Computed values

| Compound | Case | Theory | Remark | Length of the newly formed Si–F bond in the product [Å] | Length of the newly formed O–H bond in the product [Å] |
|---|---|---|---|---|---|
| a-SiO2 with 4.1 Si-CH3 groups/nm² | etch step (*O)3Si(CH3) + HF(g) → (*O)2SiF(CH3) + *OH (HF breaking the Si-O back bond), initial coordination shell of the reacting Si: 3 O at 1.62, 1.64 and 1.67 Å plus 1 C at 1.85 Å, scissile bond 1.62 Å, supercell area 1.45 nm² | r2SCAN+rVV10 | may include the release of crowding strain; one patch of a glass that a learned potential made; one site of one small amorphous model | 1.59 | 0.96 |
| Si(100)-2×1 with the dangling bond of every dimer atom saturated by one H | etch step (*O)(*Si)(*SiH)SiF + HF(g) → (*Si)(*SiH)SiF2···*OH (HF adding across the Si-O back bond; O inserted in one of its back bonds), lateral cell size: 1.18 nm² | r2SCAN+rVV10 | - | 1.67 | 0.98 |